Computed values

LaRh2P2 [P3221] was studied in BEEF-vdW, where its N(E) within ~0.4 eV of E_F equals 0.599 states/eV per atom.

Phosphorus at the carbon position in MgTi2C [R3m] (1 of 7 replaced) was studied in DFT-r2SCAN, where its N(E) within ~0.4 eV of E_F equals 0.667 states/eV per atom.

Gold at the palladium position in BaLaPd2Ga2 [P-3m1] (1 of 8 replaced) was studied in MS0, where its N(E) within ~0.4 eV of E_F equals 0.772 states/eV per atom.

Cr3As [Pm-3n] was studied in DFT (LDA), where its N(E) within ~0.4 eV of E_F equals 0.890 states/eV per atom.

MnAu2Ga [Pmmm] was studied in DFT-r2SCAN, where its N(E) within ~0.4 eV of E_F equals 0.371 states/eV per atom and its maximum atom-resolved spin moment equals 4.241 μ_B.

Within HSE12s, bismuth at the arsenic position in ordered RhAs0.5Sb0.5 [P21/c] (with 12.5% bismuth) is found to have a N(E) within ~0.4 eV of E_F of 0.311 states/eV per atom.

Within DFT-PBEsol, a neutral Sr vacancy in Sr2Pd4AuGa3 [P-4m2] (30-atom cell) is found to have a N(E) within ~0.4 eV of E_F of 0.440 states/eV per atom.

Within DFT-HSE06, a neutral hydrogen interstitial in Pd3AgCu2 [P4/mmm] (periodic cell with 24 atoms) is found to have a N(E) within ~0.4 eV of E_F of 0.268 states/eV per atom.

Ti3Pt4Si4 [C2/m] was studied in DFT-PBEsol, where its N(E) within ~0.4 eV of E_F equals 0.554 states/eV per atom.

Within DFT-PBEsol, a neutral hydrogen vacancy defect in Ca5Sn3H [Fmmm] (periodic cell with 36 atoms) is found to have a N(E) within ~0.4 eV of E_F of 0.474 states/eV per atom.

Within DFT-HSE06, a neutral scandium antisite on the palladium site (next to 4 Ga, 3 Mg and 1 Sc) in MgScPd4Ga2 [R-3m] (periodic cell with 32 atoms) is found to have a N(E) within ~0.4 eV of E_F of 0.379 states/eV per atom.

Mo3Ru [Pm-3n] was studied in DFT-r2SCAN, where its N(E) within ~0.4 eV of E_F equals 1.037 states/eV per atom.

A neutral antimony antisite on the hafnium site in Hf3Ti7Ga3Sb3 [P-62m] (periodic cell with 32 atoms) was studied in r2SCAN+SOC, where its N(E) within ~0.4 eV of E_F equals 0.756 states/eV per atom.

A neutral Zr vacancy (site 2 of 2) in Zr2Ti3NbN6 [Pm] (24-atom cell) was studied in DFT-r2SCAN, where its N(E) within ~0.4 eV of E_F equals 0.352 states/eV per atom.

Zinc at the aluminum position in Ta2WAl [P4/mmm] (1 of 8 replaced) was studied in DFT-PBEsol, where its N(E) within ~0.4 eV of E_F equals 0.577 states/eV per atom.

Fe substituting for Al (9-fold site) in CoAgAl3 [P3m1] (1 in 27) was studied in SOGGA, where its N(E) within ~0.4 eV of E_F equals 0.349 states/eV per atom, its spin polarization near the Fermi level equals -7.44 %, its net μ_spin per cell equals 3.728 μ_B and its maximum atom-resolved spin moment equals 2.803 μ_B.

A neutral hafnium vacancy defect (next to 3 N) in Hf8Ga2C3N3 [P-3m1] (periodic cell with 48 atoms) was studied in vdW-DF3-opt1, where its N(E) within ~0.4 eV of E_F equals 0.261 states/eV per atom.

DyCu4In [F-43m] was studied in HSEsol (remark: doubtful: the cells may be in different spin or electronic states, so their differences needn't come from the stated change), where its N(E) within ~0.4 eV of E_F equals 0.729 states/eV per atom, its spin polarization near the Fermi level equals -91.98 % and its maximum atom-resolved spin moment equals 4.990 μ_B.

LaIrZn [Pnma] was studied in rev-vdW-DF2, where its N(E) within ~0.4 eV of E_F equals 0.513 states/eV per atom.

rhombohedral LaCuO3 was studied in BEEF-vdW, where its N(E) within ~0.4 eV of E_F equals 0.307 states/eV per atom.

Within AM05, a neutral indium antisite on the gold site (site 2 of 2) in Au4InSb [P2/c] (periodic cell with 24 atoms) is found to have a N(E) within ~0.4 eV of E_F of 0.364 states/eV per atom.

Within DFT-r2SCAN, TaVSi [Pnma] is found to have a N(E) within ~0.4 eV of E_F of 0.397 states/eV per atom.

Within optB88-vdW, Ti10Sn7 [P-31m] is found to have a N(E) within ~0.4 eV of E_F of 0.918 states/eV per atom.

A neutral Ga vacancy (next to 7 Ga, 2 Ni and 2 Sc) in Sc2CoNiGa10 [P4/mmm] (28-atom cell) was studied in TM, where its N(E) within ~0.4 eV of E_F equals 0.336 states/eV per atom.